First-principles data

According to HSE06 hybrid DFT, a sheet of ScSbSeTe2 (remark: doubtful) has a CBM depth below vacuum of 3.25 eV.

According to HSE06@PBE, a sheet of Bi4Te3Se3 (ε_biax = +2.25% in plane) has a CBM depth below vacuum of 4.92 eV.

According to r2SCAN meta-GGA, a sheet of As2Te3 (ε_biax = +2.4% in plane) has a CBM depth below vacuum of 4.52 eV.

According to HSE06@PBE, a sheet of tungsten molybdenum selenide (WMoSe4) (ε_biax = +1% in plane) has a CBM depth below vacuum of 3.58 eV.

At the HSE06@PBE level, a sheet of Bi2Se2Te (ε_biax = +0.8% in plane) shows a CBM depth below vacuum of 4.55 eV.

At the DFT (PBE) level, a sheet of gallium sulfide (GaS) (in-plane uniaxial ε = -0.5%, ⊥ shortest lattice translation) shows a CBM depth below vacuum of 3.90 eV.

At the HSE06 hybrid DFT level, a sheet of cobalt bromide (CoBr2) (ε_biax = +3% in plane) shows a CBM depth below vacuum of 3.90 eV.

According to DFT (PBEsol), a sheet of NiIBr (+1% biaxial strain in its plane) (remark: doubtful) has a CBM depth below vacuum of 4.77 eV.

According to revPBE+D3, a sheet of BiInSe2Te (ε_biax = -1% in plane) (remark: doubtful) has a CBM depth below vacuum of 4.71 eV.

At the DFT (PBE) level, a sheet of Sc2SeTe2 shows a CBM depth below vacuum of 4.91 eV.

According to DFT (PBE), a sheet of Hf2Se3S (uniaxial Δa/a0 = +1.6% at fixed transverse dimensions, with a the shortest lattice vector) has a CBM depth below vacuum of 4.99 eV.

At the vdW-DF-cx level, a sheet of GeSb2S4 (+0.5% biaxial strain in its plane) (remark: doubtful) shows a CBM depth below vacuum of 5.96 eV.

At the DFT (PBE) level, a sheet of zinc aluminum oxide (ZnAl2O4) shows a CBM depth below vacuum of 3.08 eV.

According to HSE03, a sheet of ZrSnS2Se2 has a CBM depth below vacuum of 6.10 eV.

At the DFT (PBEsol) level, a sheet of GeS (using the GeSe cell parameters) shows a CBM depth below vacuum of 3.64 eV.

According to DFT (PBE), a sheet of GeSe (ε_biax = +1.5% in plane) has a CBM depth below vacuum of 3.71 eV.